PBEsol predicts that InSn₃ (No. 139) has a lowest optical phonon at the zone centre (negative if imaginary) of 46.89 cm⁻¹, a resistivity from phonons at 300 K (in the basal plane) of 17.17 μΩ cm, a resistivity from phonons at 300 K (along c) of 14.11 μΩ cm, an electron-phonon coupling constant λ of 1.417 and an electrons' mean free path at 300 K of 5.066 nm.
PBEsol predicts that MgHg₃RhNi (No. 12) (pressure: 4 GPa) has a lowest optical phonon at the zone centre (negative if imaginary) of 14.25 cm⁻¹.
MACE-MPA-0 (machine-learned potential) gives K₃RbIn₂Sb₂ (No. 6) a lowest optical phonon at the zone centre (negative if imaginary) of 39.19 cm⁻¹.
PBEsol predicts that Ca₂CdZnTe₄ (No. 82) has a lowest optical phonon at the zone centre (negative if imaginary) of 40.02 cm⁻¹, a mean electronic relative permittivity of 6.202 and a long-wavelength refractive index (mean over directions) of 2.490.
MACE-MPA-0+D3(BJ) (machine-learned potential) gives LiGaSi₂O₆ (No. 21) a lowest optical phonon at the zone centre (negative if imaginary) of -54.01 cm⁻¹.
PBEsol predicts that InGa₄N₂As₃ (No. 160) (pressure: 6 GPa) has a lowest optical phonon at the zone centre (negative if imaginary) of 18.54 cm⁻¹.
PBEsol predicts that 4H-Ge (P63/mmc) (started as P63/mmc) has a lowest optical phonon at the zone centre (negative if imaginary) of 46.85 cm⁻¹, a mean lattice thermal conductivity at 300 K of 36.79 W/(m K), a lattice thermal conductivity across the c axis at 300 K of 38.22 W/(m K), a lattice thermal conductivity along the c axis at 300 K of 33.93 W/(m K) and a mean lattice thermal conductivity at 300 K with a single isotope of each element of 40.80 W/(m K). Experimentally, Ge (Fd-3m) has a thermal conductivity of 59 W/(m K) (300 K). Experimentally, Ge (diamond, Fd-3m) has a thermal conductivity of 0.6 W/(cm K) (300 K) and a thermal conductivity of 60.2 W/(m K) (300 K).
HSE06 predicts that Sr₅TeSe₄ (No. 139) (pressure: 1 GPa) has a lowest optical phonon at the zone centre (negative if imaginary) of 38.49 cm⁻¹.
PBEsol gives HfO₂ (hafnium oxide) (No. 29) (uniaxially strained by -1% along [010]) a lowest optical phonon at the zone centre (negative if imaginary) of 124.8 cm⁻¹, a mean lattice thermal conductivity at 300 K of 12.13 W/(m K) and a mean lattice thermal conductivity at 300 K with a single isotope of each element of 12.17 W/(m K). In the lab, unstrained HfO2 (phase not stated) shows a thermal conductivity of 1.7 W/(m K) (typical insulator ceramic).
HSE06 predicts that ScZrN₂ (No. 123) (uniaxial ε_[110] = -1.5%, ε⊥ = 0) has a lowest optical phonon at the zone centre (negative if imaginary) of 249.8 cm⁻¹.
r2SCAN gives In3AlN2As2 (C2) a lowest optical phonon at the zone centre (negative if imaginary) of 76.06 cm⁻¹.
rVV10 predicts that SbTeS₂ (No. 1) has a lowest optical phonon at the zone centre (negative if imaginary) of 40.25 cm⁻¹.
BLYP gives indium vanadate-III (+2.25% shear deformation between [010] and [001]) a lowest optical phonon at the zone centre (negative if imaginary) of 99.76 cm⁻¹.
r2SCAN predicts that BaBi₂ZrO₆ (No. 148) (pressure: 1.5 GPa) has a lowest optical phonon at the zone centre (negative if imaginary) of 53.50 cm⁻¹, a mean electronic relative permittivity of 4.719, a long-wavelength refractive index (mean over directions) of 2.172 and a birefringence (extraordinary less ordinary index) of -0.039.
PET-OMAD-S (machine-learned potential) predicts that Tl₃InP₂As₂ (No. 5) has a lowest optical phonon at the zone centre (negative if imaginary) of 40.85 cm⁻¹.
PET-OMAD-S+D3(BJ) (machine-learned potential) gives HfZrPtS₆ (No. 156) a lowest optical phonon at the zone centre (negative if imaginary) of 34.13 cm⁻¹.
PBEsol predicts that SnSi₄Ge₂C (No. 6) (biaxial ε∥ = +1%, (001) plane) has a lowest optical phonon at the zone centre (negative if imaginary) of 52.23 cm⁻¹.
r2SCAN predicts that Li₂CdGeSe₂S₂ (No. 1) has a lowest optical phonon at the zone centre (negative if imaginary) of 67.24 cm⁻¹.
PET-OMat-S (machine-learned potential) predicts that KAsO₃ (potassium metaarsenate) (No. 148) has a lowest optical phonon at the zone centre (negative if imaginary) of 136.6 cm⁻¹, a mean lattice thermal conductivity at 300 K of 5.679 W/(m K), a lattice thermal conductivity across the c axis at 300 K of 7.182 W/(m K), a lattice thermal conductivity along the c axis at 300 K of 2.672 W/(m K) and a mean lattice thermal conductivity at 300 K with a single isotope of each element of 5.696 W/(m K).
PET-MAD-S 1.6 (machine-learned potential) predicts that Ti₃Ta₃Al₂C₄ (No. 156) has a lowest optical phonon at the zone centre (negative if imaginary) of 55.88 cm⁻¹.
r2SCAN gives InGaAl₂Sb₂As₂ (No. 8) (uniaxially strained by +2.4% along [010]) a lowest optical phonon at the zone centre (negative if imaginary) of 43.59 cm⁻¹.
GFN1-xTB (tight binding) predicts that HfIn₃N₄ (No. 221) (biaxial ε∥ = +1.6%, (110) plane) has a lowest optical phonon at the zone centre (negative if imaginary) of -197.2 cm⁻¹.
SevenNet-0 (machine-learned potential) predicts that CaMn₂Bi₂ (No. 164) (remark: not the ground state) has a lowest optical phonon at the zone centre (negative if imaginary) of 23.47 cm⁻¹.
PBEsol predicts that In₂Al₃As₃Bi₂ (No. 160) has a lowest optical phonon at the zone centre (negative if imaginary) of 15.70 cm⁻¹.